Computed values

[optB88-vdW//rev-vdW-DF2] the reaction Ru(CO)4* → Ru(CO)3* + CO* on Ru/Si-terminated CsCl-type RuSi(110) precovered with 6.2 CH3 per nm², 0.97 nm² cell (remark: the same calculation in rev-vdW-DF2 missed its lab check on clean surfaces' barriers; the surface itself rearranges; the layer rearranges into a higher form than its reference, and a lower one may exist; no saddle, as the path falls straight to the products; the top lies below the separated reactants or products): maximum energy along the proposed reaction path, relative to the gas-phase reactant = -2.67 eV
[rev-vdW-DF2] elementary step MoO2Br2* → MoOBr2* + O* on Al-covered Mo(110) with 14.3 preadsorbed Al atoms per nm², surface cell area 1.12 nm² (remark: this method missed its lab check on clean surfaces' barriers; the barrier may be far too high, as the top wasn't joined to the reactant; no saddle, as the path falls straight to the products): maximum energy along the proposed reaction path, relative to the gas-phase reactant = -3.39 eV